Calculated properties

Within LAK on r²SCAN geometries, a Zn atom (bonded to 4 O; 3.44 Å from the defect) at interstitial H (charge -1; as H on metal; nearest metals Zn at 1.6 Å, Zn at 1.7 Å, Zn at 3.0 Å, Ga at 3.1 Å and Zn at 3.2 Å) in amorphous InGaZnO4 (remark: such values missed their lab check; a learned potential made the glass; usually not the lowest form at this charge) is found to have a ⁶⁷Zn quadrupolar coupling constant C_Q of -19.5 MHz.